Computed values

compound & case & theory & remark & interlayer shear mode of rigid layers [cm-1] & interlayer breathing mode of rigid layers [cm-1] \\
\hline
parallel SnSe2 homobilayer with the stacking sequence AbC BcA & sites lettered from the bottom, anions in capitals & optB86b-vdW & not checked against measurements & 12.0 & 25.4 \\